DFT results

## rhombohedral BaBiO₃ [R3̄, No. 148]
r²SCAN+rVV10 results
net magnetic moment: 0.00 μB/atom

## NaMn₂O₄ [P2₁, No. 4]
r²SCAN+U results
formation energy: -1.93 eV/atom